{"formula": "Si(100)-(2×1), with one Cl on each dimer atom", "case": "etch step (*Si)2(*SiCl)SiCl + HF(g) → (*Si)2SiClF + *SiHCl (HF breaking the Si-Si dimer bond), 1.18 nm² cell", "xc": "transition-state theory on HSE06-D3(BJ)//r²SCAN+rVV10 with a ωB97M-V cluster correction", "remark": "r2SCAN+rVV10 missed its lab check on barriers", "log base 10 of the number of barrier crossings per second per open site from the gas at 25 °C and 1 Torr": -24.0, "log base 10 of the number of barrier crossings per second per open site from the gas at 250 °C and 1 Torr": -12.4, "log base 10 of the number of barrier crossings per second per open site from the gas at 600 °C and 1 Torr": -6.0, "log10 of the forward rate constant (s⁻¹) at 25 °C, starting from the adsorbed reactant": -17.1}
{"formula": "hydroxylated (101) face of α-cristobalite (SiO₂) bearing 4.9 Q³ silanols per nm²", "case": "etch step (*O)3SiBr + H2O(g) → (*O)2SiBr(OH) + *OH (H2O breaking the Si-O back bond), 1.63 nm² cell", "xc": "transition-state theory on HSE06-D3(BJ)//r²SCAN+rVV10", "remark": "r2SCAN+rVV10 missed its lab check on barriers; a lower path may exist", "log base 10 of the number of barrier crossings per second per open site from the gas at 25 °C and 1 Torr": -20.1, "log base 10 of the number of barrier crossings per second per open site from the gas at 250 °C and 1 Torr": -10.7, "log base 10 of the number of barrier crossings per second per open site from the gas at 600 °C and 1 Torr": -5.6, "log10 of the forward rate constant (s⁻¹) at 25 °C, starting from the adsorbed reactant": -19.0, "log10 of the forward rate constant (s⁻¹) at 250 °C, starting from the adsorbed reactant": -5.8, "log10 of the forward rate constant (s⁻¹) at 600 °C, starting from the adsorbed reactant": 1.2}
{"formula": "clean Si(001)-(2×1) whose top two atomic layers are Ge", "case": "reaction SiH2Cl2(g) → SiHCl2* + H* (dissociative adsorption) at the two atoms of one dimer (bare Ge and bare Ge), 2.36 nm² cell", "xc": "transition-state theory on r²SCAN+rVV10", "remark": "this method missed its lab check on barriers", "decadic logarithm of the rate per available site in 1/s, from the gas phase over the barrier, at 1 Torr and 400 °C": -0.2, "decadic logarithm of the rate per available site in 1/s, from the gas phase over the barrier, at 1 Torr and 600 °C": 0.2, "decadic logarithm of the rate per available site in 1/s, from the gas phase over the barrier, at 1 Torr and 800 °C": 0.5, "decadic logarithm of the rate per available site in 1/s, from the gas phase over the barrier, at 1 Torr and 1000 °C": 0.7, "base-10 logarithm of the rate constant (s⁻¹) at 400 °C, with the adsorbed state as the initial state": 7.5, "base-10 logarithm of the rate constant (s⁻¹) at 600 °C, with the adsorbed state as the initial state": 8.4}